DFT results

Mg4Ag5Ga2 (P2/m) by DFT (r2SCAN) => computed E_gap 0.0 eV
CuGeSiP3 (#8) by DFT (r2SCAN) => ħω_p 0.55 eV, root-mean-square Fermi velocity 2.42 ×10⁵ m/s, ρλ 428 ×10⁻¹⁶ Ω m², ω_p,min 0.30 eV, largest intraband plasma frequency 0.82 eV, resistivity scaling figure of merit ρλ for the best axis 209 ×10⁻¹⁶ Ω m²
Cs3CaNp3S8 (#166) by r2SCAN+rVV10 => current spin polarisation P 100 %
SrPd4SbAs2 (P4/mmm) by DFT (r2SCAN) => unscreened Drude plasma frequency ħω_p 4.84 eV, smallest principal value of unscreened ħω_p 4.41 eV, lowest volume plasmon energy E_p 13.53 eV, quasi-static Q_LSPR (−ε_1/ε_2) at 633 nm 0.23, opaque-surface solar absorptance α_sol 43 %, daylight transmittance of a 10 nm film 40 %
potassium scandium diphosphate (#14) by DFT (r2SCAN) => E_g (r2SCAN, no SOC) 5.61 eV
C12H13CuN3O6 (#2) by r2SCAN+rVV10 shifted to the HSE06 gap => refractive index in the long-wavelength limit 1.92, electronic dielectric constant 3.67, real refractive index (589 nm) 2.14, long-wavelength birefringence 0.684, double refraction for 589 nm light 1.097, direct absorption onset at α = 1 μm⁻¹ 2.55 eV
Cs2SF6 (P-3m1) by DFT (r2SCAN) => in-plane (ab) electron effective mass 1.3 m_e, effective electron mass in the c direction 3.4 m_e
AgBSe2 (#2) by r2SCAN+rVV10 => C45 0.0 GPa, C46 0.7 GPa, C56 1.2 GPa